[DFT (LDA)] Ti3Cu2Al4 in C2/m (remark: doubtful: it includes the strain energy of another functional's geometry): formation energy from the elements = -0.35 eV atom⁻¹
[DFT (r2SCAN)] Y3IrCu2Al3 intermetallic in #189: formation energy from the elements = -0.65 eV atom⁻¹
[PET-OMat-S (machine-learned potential)] MnFe2Ni2 intermetallic in #166: formation energy from the elements = 0.08 eV atom⁻¹
[optB88-vdW] TaHf2S4Te2 in #8: formation energy from the elements = -1.20 eV atom⁻¹